r2SCAN+rVV10 predicts that the ligand transfer F* + B(CH3)3 → CH3* + BF(CH3)2, which hands CH3 to a top Zr atom (originally bonded to 6 F) on β-ZrF4(-111) (1.80 nm² cell) has an equilibrium length of the newly formed C-Zr bond in the optimized product structure of 2.18 Å.